Computed values

Q: What does PET-OMAD-S (machine-learned potential) give for orthorhombic SnNaH (space group Ama2, #40) (remark: without LO-TO splitting)?
A: The maximum zone-center phonon frequency (no LO-TO splitting) is 1289 cm⁻¹.